Formula & Space group & Theory & Remark & C12 [GPa] & C13 [GPa] & C33 [GPa] & C44 [GPa] & Largest local magnetic moment (spin contribution) [μ_B] & Poisson's ratio (Hill) \\
\hline
MnFeCoPd & I4̄m2 & DFT (PBEsol) & not the ground state & 137.5 & 155.3 & 342.4 & 130.4 & 2.227 & 0.279 \\